Computed values

| Crystal | Space group | Case | Functional | Remark | Result |
|---|---|---|---|---|---|
| wurtzite-derived beryllium silicon nitride | - | Zn(Si), 1 in 8 | PBEsol | - | net spin moment of the cell 2 μB; largest spin moment on one atom 0.241 μB |
| B1 gallium nitride | - | Cd(Ga), 1 in 27 | r²SCAN | doubtful | net spin moment of the cell 0.556 μB; largest spin moment on one atom 0.048 μB |
| Ba3NiO4 | R-3c | Cd substituting for Ni, 1 in 4 | r²SCAN | - | net spin moment of the cell 6 μB; largest spin moment on one atom 1.405 μB |
| monoclinic LiMgFeO₃ | C2, #5 | neutral V(Fe), 36-atom cell | PBEsol+SOC | - | net spin moment of the cell 1.99 μB; largest spin moment on one atom 3.729 μB; largest orbital moment on one atom, in size 0.030 μB |
| rutile-type silica | - | Au(Si), 1 in 16 | r2SCAN-L | - | net spin moment of the cell 1 μB; largest spin moment on one atom 0.459 μB |
| Ag2CuPO4 | P1 | neutral Cu vacancy, 32-atom cell | PBEsol | doubtful: the cell isn't fully relaxed | net spin moment of the cell 0.407 μB; largest spin moment on one atom 0.148 μB |
| hexagonal Ga₃AlSe₃S | P6₃mc, #186 | Ge(Al), 1 in 6 | r2SCAN+D3(BJ) | doubtful | net spin moment of the cell 0.125 μB; largest spin moment on one atom 0.024 μB |
| Cd7ZnSeTe7 | Cm | Sb substituting for Te (site 3 of 7), 1 in 21 | PBEsol | doubtful: the moment doesn't fit the electron count, so bands are partly filled on this k-mesh | net spin moment of the cell 0.545 μB; largest spin moment on one atom 0.091 μB |
| H6AsNO4 | I-42d | W substituting for As, 1 in 4 | TASK | doubtful: a missing or small moment may come from starting with too little spin, or none | net spin moment of the cell 0.019 μB |
| triclinic La₂W₂O₉ | P1̄, #2 | Ag(W) (5-fold site), 1 in 4 | r2SCAN+rVV10 | - | net spin moment of the cell 1 μB; largest spin moment on one atom 0.660 μB |
| CsHf2Br9 | P2/c | S substituting for Br (site 2 of 5), 1 in 36 | PBEsol | - | net spin moment of the cell 1 μB; largest spin moment on one atom 0.520 μB |
| Mn5FeNi4 | P4/m | neutral Mn-on-Ni antisite, 30-atom cell | HSE06 | - | net spin moment of the cell 80 μB; largest spin moment on one atom 3.957 μB |
| Bi₂Sb₂S₃Se₃ | - | neutral S(Bi) (3-fold site) in a sheet, 30-atom cell | EV93 | - | net spin moment of the cell 1 μB; largest spin moment on one atom 0.253 μB |
| LiNbO3-type zinc metastannate | R3c, #161 | Ag(Sn), 1 in 8 | TASK | - | net spin moment of the cell 0.999 μB; largest spin moment on one atom 0.361 μB |
| MgMn2SnO6 | R3 | S substituting for O (site 1 of 2), 1 in 24 | r²SCAN | - | net spin moment of the cell 32 μB; largest spin moment on one atom 4.077 μB |
| scheelite-type SrMoO4 | I41/a | Ni substituting for Mo, 1 in 4 | r²SCAN | - | net spin moment of the cell 4 μB; largest spin moment on one atom 1.477 μB |